Computed values

Ag4AsF (R-3m) by WC => density of states within about 0.2 eV of the Fermi energy 0.184 states/eV per atom
YAH (YAlO3) by optB88-vdW => calculated lowest direct bandgap 3.947 eV